DFT results

Crystal, Space group, Method, Result
KCuMgSe₂, #119, r2SCAN, enthalpy of formation -1.10 eV per atom
LuYCl6, Amm2, r2SCAN, calculated density 4.03 g/cc; E_compound − E_competing phases 33 meV atom⁻¹; cohesive energy (E_coh) 4.59 eV per atom
Na5Al3F14, P4/mnc, r2SCAN+rVV10, net magnetic moment μ 0.00 μB/atom
ordered Rb₀.₄Na₀.₆N₃, #2, r2SCAN, computed minimum vertical gap between the valence and conduction bands 4.68 eV